Formula; System; Theory; Remark; Result
hydroxylated (-111) surface of monoclinic HfO2 with 2.3 terminal and 2.3 bridging OH groups per nm²; "surface Hf atom (bonded to 6 O, and to Cl of the adsorbate; 1.5 Å below the adsorbate-free surface's top heavy atom; one of 2 alike) beside reacted WCl6 (split into Cl5W (on Hf and O) and Cl (on Hf)), surface coverage 0.76 nm⁻²"; PBEsol ΔSCF on r2SCAN+rVV10 geometries; "its lab check passed, but had no case like this; its calibration, in a metal, may not carry over; other products may be lower; less sure for a transition metal in a compound"; Hf 4f7/2 core ionization energy (relative to the vacuum level of the surface with no adsorbate, calibrated using one experimental peak) 21.03 eV
fluorinated β-Ga2O3(010) with 2.9 terminal and 8.7 bridging F per nm²; "Hf atom (in Cl3Hf; bonded to 3 Cl, and to 3 F of the surface) of reacted HfCl4 (split into Cl3Hf (on F and Ga) and Cl (on Ga)), surface coverage 0.73 nm⁻²"; HSE06 ΔSCF on r2SCAN+rVV10 geometries; "its lab check passed, but had no case like this; the surface is metastable, as it has a lower form; its calibration, in a metal, may not carry over; other products may be lower; less sure for a transition metal in a compound"; Hf 4f7/2 core ionization energy (relative to the vacuum level of the surface with no adsorbate, calibrated using one experimental peak) 24.30 eV
α-cristobalite SiO2(101) surface with 4.9 OCH3 groups per nm²; Hf atom (bonded to 4 Cl, and to 2 O of the surface) of intact adsorbed HfCl4, surface coverage 0.61 nm⁻²; HSE06 ΔSCF on r2SCAN+rVV10 geometries; "its lab check passed, but had no case like this; its calibration, in a metal, may not carry over; less sure for a transition metal in a compound"; Hf 4f7/2 core ionization energy (relative to the vacuum level of the surface with no adsorbate, calibrated using one experimental peak) 22.03 eV
bare InP(110); Hf atom (bonded to 3 N and 5 C) of intact adsorbed HfCp(NMe2)3, coverage 0.68 per nm²; r2SCAN ΔSCF on r2SCAN+rVV10 geometries; "its lab check passed, but had no case like this; its calibration, in a metal, may not carry over; less sure for a transition metal in a compound"; Hf 4f7/2 core ionization energy (relative to the vacuum level of the surface with no adsorbate, calibrated using one experimental peak) 21.12 eV
unpassivated germanium (100) in the p(2×2) tilted-dimer structure; Hf atom (bonded to 3 N and 5 C, and to Ge of the surface) of intact adsorbed HfCp(NMe2)3, surface coverage 0.78 nm⁻²; HSE06 ΔSCF on r2SCAN+rVV10 geometries; "its lab check passed, but had no case like this; partly dissociated, with a bond stretched by over 18%; its calibration, in a metal, may not carry over; less sure, as electrons probably drifted into a level that the hole pulls down; less sure for a transition metal in a compound"; Hf 4f7/2 core ionization energy (relative to the vacuum level of the surface with no adsorbate, calibrated using one experimental peak) 21.23 eV
hydroxylated monoclinic ZrO2(-111), with 4.5 bridging OH per nm²; Hf atom (bonded to 4 N, and to 2 O of the surface) of intact adsorbed Hf(NEtMe)4, coverage 0.75 per nm²; HSE06 ΔSCF on r2SCAN+rVV10 geometries; "its lab check passed, but had no case like this; its calibration, in a metal, may not carry over; at best metastable, as a reacted form is lower; a bond of the surface opens; less sure for a transition metal in a compound"; Hf 4f7/2 core ionization energy (relative to the vacuum level of the surface with no adsorbate, calibrated using one experimental peak) 20.27 eV
bare (100)-oriented copper surface; Hf atom (bonded to 4 Cl, and to 5 Cu of the surface) of intact adsorbed HfCl4, surface coverage 0.99 nm⁻²; RPBE ΔSCF on r2SCAN+rVV10 geometries; "its lab check passed, but had no case like this; its calibration, in a metal, may not carry over; less sure for a transition metal in a compound"; Hf 4f7/2 binding energy (referenced to the Fermi level, calibrated to one measured line) 15.81 eV
bare (110)-oriented tantalum surface; "Hf atom (in C6H18HfN3; bonded to 3 N, and to Ta of the surface) of the adsorbed product of the step Hf(NMe2)4 → Hf(NMe2)3* + NMe2*, surface coverage 0.81 nm⁻²"; PBEsol ΔSCF on r2SCAN+rVV10 geometries; "its lab check passed, but had no case like this; its calibration, in a metal, may not carry over; the product may have lower forms; less sure for a transition metal in a compound"; Hf 4f7/2 binding energy (referenced to the Fermi level, calibrated to one measured line) 14.72 eV
bixbyite-phase In2O3(111) after hydroxylation, with 3.4 OH/nm² in bridging positions; "Hf atom (in C8H25HfN4; bonded to 4 N, and to 2 O of the surface) of reacted Hf(NMe2)4 (turned into C8H25HfN4 (with H from the slab, on In and O)), surface coverage 0.56 nm⁻²"; PBEsol ΔSCF on r2SCAN+rVV10 geometries; "its lab check passed, but had no case like this; its calibration, in a metal, may not carry over; other products may be lower; less sure for a transition metal in a compound"; Hf 4f7/2 core ionization energy (relative to the vacuum level of the surface with no adsorbate, calibrated using one experimental peak) 19.72 eV
clean (110)-oriented GaAs surface; Hf atom (bonded to 3 N and 5 C) of intact adsorbed HfCp(NMe2)3, surface coverage 0.74 nm⁻²; r2SCAN ΔSCF on r2SCAN+rVV10 geometries; "its lab check passed, but had no case like this; its calibration, in a metal, may not carry over; less sure for a transition metal in a compound"; Hf 4f7/2 core ionization energy (relative to the vacuum level of the surface with no adsorbate, calibrated using one experimental peak) 21.07 eV